Simulation summary

| compound | space group | case | method | remark | result |
|---|---|---|---|---|---|
| non-crystalline Ga-Zn oxide of metal composition Ga:Zn = 1:1 | - | O atom (bonded to 3 Ga; 2.93 Å from the defect) at an O vacancy (charge +2; the missing O was bonded to 1 Ga and 3 Zn; nearest metals Ga at 2.1 Å, Zn at 2.2 Å, Zn at 2.2 Å, Zn at 2.2 Å and Ga at 3.0 Å) | HSE06 on r²SCAN geometries | such values missed their lab check; a learned potential made the glass; includes a lasting rearrangement of the glass | ¹⁷O quadrupole coupling constant (C_Q) 5.32 MHz |
| antipolar orthorhombic ZrO$_2$ (space group Pbca) in which scandium substitutes for 6.25% of the cations and fluorine for 3.12% of the anions | - | stress-free, one quasi-random Zr30Sc2O62F2 cell | PBEsol | not checked against measurements | shortest edge length of the pseudo-cubic unit cell 5.020 Å; b$_{pc}$ (a$_{pc}$ ≤ b$_{pc}$ ≤ c$_{pc}$) 5.076 Å; largest of the three pseudocubic cell lengths 5.244 Å |
| wurtzite GaN with 4.17% In on the cation sublattice | - | stress-free, one quasi-random Ga46In2N48 cell | LDA | not checked against measurements | c-axis longitudinal speed of sound under open-circuit conditions 8.00 km/s |
| gas-phase reaction Rh(C5Me5)(CO)2 + NH3 → Rh(NH2)(CO)2 + C5Me5H | - | - | CCSD(T)//PBE0-D3(BJ) | not checked against measurements; the saddle lies below the separated products; the barrier from the reactants' complex may be much higher | one-step barrier height in enthalpy at 298 K with respect to the free reactants 149.4 kJ/mol |
| aqueous-phase H$_2$O$_2$/NH$_3$ oxidation of the Si–Si bond in a Si(SiH$_3$)F$_2$-SiH$_3$ cluster representing silicon | - | 3 further explicit waters, etchant at 1 mol/L, its parts already together, multistep oxidation | B3LYP-D4/C-PCM | this method missed its lab check | free-energy increase ΔG at 25 °C between the two states identified by ωB97M-V as setting the barrier 20.8 kJ/mol |
| bare platinum(111) | - | reaction Ru(dmbd)(CO)3 → Ru(dmbd)(CO)2* + CO* (Ru(dmbd)(CO)3 = tricarbonyl(2,3-dimethylbutadiene)ruthenium), 1.07 nm² cell | rev-vdW-DF2//r²SCAN+rVV10 | r2SCAN+rVV10 missed its lab check on barriers; its electronic state is in doubt | transition-state energy relative to the separated reactants -2.27 eV |
| borophosphosilicate glass (BPSG) with 3 B and 2 P atoms per 14 Si atoms (Si$_{28}$B$_6$P$_4$O$_{75}$ cell) | - | one CO molecule, at one cell's lowest site, centred 2.86 Å from the nearest atom of the undisturbed glass, closest contact C to O 2.87 Å | rev-vdW-DF2 on r²SCAN+rVV10 geometries | not checked against measurements; the glass is a bond-switching model | insertion energy (from the gas phase, negative when bound) -0.22 eV |
| Al7BN8 | Cm | Sb on B's site, an ordered alloy | G0W0 from r²SCAN + r²SCAN relaxation energies | the host's gap may be too narrow; not converged with the cell's size; not checked against measurements | transition level ε(0/-2) measured from the VBM 4.42 eV |